First-principles data

DFT (r2SCAN) predicts that BaRhCoSnSi (Imm2) has an electronic density of states near the Fermi level (within about 0.2 eV) of 0.315 states/eV per atom.
hybrid DFT (HSE06) predicts that CdPb4S3Se2 (I4/mmm) has a unit-cell parameter a of 4.267 Å, a unit-cell edge length c of 29.67 Å, a mass density of 7.351 g cm⁻³ and an average nearest-neighbour interatomic distance of 2.765 Å.
DFT-LDA predicts that UAl2 (Fd-3m) (under uniaxial strain of +2.4% in the [001] direction) has a magnetic moment of 0.61 μ_B/atom.
SCAN+rVV10 predicts that ScPt6Zn (P4/mmm) has a volume per atom of 14.7 Å3/atom.
r²SCAN+rVV10 gives SnReS2Se2 (C2/m) a calculated energy gap of 0.00 eV.
mTASK gives Ir8Ni (I4/mmm) (under uniaxial strain of +1.5% in the [100] direction) an electronic density of states near the Fermi level (within about 0.2 eV) of 1.020 states/eV per atom.
hybrid DFT (HSE06) predicts that Ti8MgPdZn2 (I4/mmm) has an electronic density of states near the Fermi level (within about 0.4 eV) of 0.520 states/eV per atom.
MS1 gives C6H4F4Br2P2 (P-1) (at 1.5 GPa) a calculated energy gap of 2.85 eV.